Ag2 Cl6 Sn1 in R3̄; AMSET without the carriers' screening of phonons (r²SCAN's bands fitted to HSE06's, with spin-orbit coupling); S (AMSET, p = 10¹⁹ cm⁻³, T = 900 K): 664 uV/K; 1/τ_POP (holes, pure crystal, 900 K): 1699.0 per ps; fraction of hole scattering due to polar phonons in the pure crystal at 900 K: 72 %
Cu2Ga2SeS3 in C2, temperature: 900, bands: hse06, carriers: holes, doping: 19; AMSET without the carriers' screening of phonons (r²SCAN's bands fitted to HSE06's, without spin-orbit coupling); S (AMSET, p = 10¹⁹ cm⁻³, T = 900 K): 526 uV/K; p-type PF_max (AMSET, 900 K): 28.3 μW/(cm K²); doping-optimised p-type AMSET power factor along the most favourable axis at 900 K: 29.2 μW/(cm K²); thermoelectric power factor (PF) anisotropy ratio, best/worst axis, with hole doping optimized for the best axis (AMSET, T = 900 K): 1.1; figure of merit zT at 900 K and optimal hole doping, using an assumed value of κ_l: 1.23
Ca2AsBr in R-3m, temperature: 900, bands: hse06, carriers: holes, doping: 19; AMSET without the carriers' screening of phonons (r²SCAN's bands fitted to HSE06's, without spin-orbit coupling); S (AMSET, p = 10¹⁹ cm⁻³, T = 900 K): 592 uV/K; p-type PF_max (AMSET, 900 K): 6.3 μW/(cm K²); doping-optimised p-type AMSET power factor along the most favourable axis at 900 K: 9.6 μW/(cm K²); thermoelectric power factor (PF) anisotropy ratio, best/worst axis, with hole doping optimized for the best axis (AMSET, T = 900 K): 71.4; figure of merit zT at 900 K and optimal hole doping, using an assumed value of κ_l: 0.45
mercurous tungstate in C2/c, temperature: 900, bands: hse06, carriers: holes, doping: 19; AMSET (r²SCAN's bands fitted to HSE06's, with spin-orbit coupling); S (AMSET, p = 10¹⁹ cm⁻³, T = 900 K): 488 uV/K; p-type PF_max (AMSET, 900 K): 13.0 μW/(cm K²); doping-optimised p-type AMSET power factor along the most favourable axis at 900 K: 22.1 μW/(cm K²); thermoelectric power factor (PF) anisotropy ratio, best/worst axis, with hole doping optimized for the best axis (AMSET, T = 900 K): 2.6; figure of merit zT at 900 K and optimal hole doping, using an assumed value of κ_l: 0.66
Ba3ZnO4 in R-3c, temperature: 900, bands: hse06, carriers: holes, doping: 19; AMSET without the carriers' screening of phonons (r²SCAN's bands fitted to HSE06's, with spin-orbit coupling); S (AMSET, p = 10¹⁹ cm⁻³, T = 900 K): 593 uV/K; p-type PF_max (AMSET, 900 K): 2.6 μW/(cm K²); doping-optimised p-type AMSET power factor along the most favourable axis at 900 K: 2.7 μW/(cm K²); thermoelectric power factor (PF) anisotropy ratio, best/worst axis, with hole doping optimized for the best axis (AMSET, T = 900 K): 1.3; figure of merit zT at 900 K and optimal hole doping, using an assumed value of κ_l: 0.21
Ag2 Be1 Si1 Te4 in I4̄2m, temperature: 900, bands: hse06, carriers: holes, doping: 19; AMSET without the carriers' screening of phonons (r²SCAN's bands fitted to HSE06's, with spin-orbit coupling); S (AMSET, p = 10¹⁹ cm⁻³, T = 900 K): 379 uV/K; p-type PF_max (AMSET, 900 K): 18.3 μW/(cm K²); doping-optimised p-type AMSET power factor along the most favourable axis at 900 K: 22.7 μW/(cm K²); thermoelectric power factor (PF) anisotropy ratio, best/worst axis, with hole doping optimized for the best axis (AMSET, T = 900 K): 2.6; figure of merit zT at 900 K and optimal hole doping, using an assumed value of κ_l: 0.82
germanium ditelluride in I4̄2d; AMSET without the carriers' screening of phonons (r²SCAN's bands fitted to HSE06's, with spin-orbit coupling); S (AMSET, p = 10¹⁹ cm⁻³, T = 900 K): 370 uV/K; 1/τ_POP (holes, pure crystal, 900 K): 150.7 per ps; fraction of hole scattering due to polar phonons in the pure crystal at 900 K: 86 %
AgMg2GaSe4 in Pmn21, temperature: 900, bands: hse06, carriers: holes, doping: 19; AMSET without the carriers' screening of phonons (r²SCAN's bands fitted to HSE06's, with spin-orbit coupling); S (AMSET, p = 10¹⁹ cm⁻³, T = 900 K): 498 uV/K; p-type PF_max (AMSET, 900 K): 2.7 μW/(cm K²); doping-optimised p-type AMSET power factor along the most favourable axis at 900 K: 3.0 μW/(cm K²); thermoelectric power factor (PF) anisotropy ratio, best/worst axis, with hole doping optimized for the best axis (AMSET, T = 900 K): 1.4; figure of merit zT at 900 K and optimal hole doping, using an assumed value of κ_l: 0.22
BeAl2SiN4 in Pc, temperature: 900, bands: hse06, carriers: holes, doping: 19; AMSET without the carriers' screening of phonons (r²SCAN's bands fitted to HSE06's, with spin-orbit coupling); S (AMSET, p = 10¹⁹ cm⁻³, T = 900 K): 531 uV/K; p-type PF_max (AMSET, 900 K): 9.7 μW/(cm K²); doping-optimised p-type AMSET power factor along the most favourable axis at 900 K: 11.6 μW/(cm K²); thermoelectric power factor (PF) anisotropy ratio, best/worst axis, with hole doping optimized for the best axis (AMSET, T = 900 K): 1.6; figure of merit zT at 900 K and optimal hole doping, using an assumed value of κ_l: 0.61
Ga2 Sn1 Te1 in I4̄2d; AMSET without the carriers' screening of phonons (r²SCAN's bands fitted to HSE06's, with spin-orbit coupling); S (AMSET, p = 10¹⁹ cm⁻³, T = 900 K): 393 uV/K; 1/τ_POP (holes, pure crystal, 900 K): 32.6 per ps; fraction of hole scattering due to polar phonons in the pure crystal at 900 K: 77 %; p-type conductivity at p = 10¹⁹ cm⁻³ and 900 K (AMSET): 126 S/cm
zinc diarsenide in P2₁/c; AMSET without the carriers' screening of phonons (r²SCAN's bands fitted to HSE06's, with spin-orbit coupling); S (AMSET, p = 10¹⁹ cm⁻³, T = 900 K): 405 uV/K; 1/τ_POP (holes, pure crystal, 900 K): 49.0 per ps; fraction of hole scattering due to polar phonons in the pure crystal at 900 K: 71 %; p-type conductivity at p = 10¹⁹ cm⁻³ and 900 K (AMSET): 75 S/cm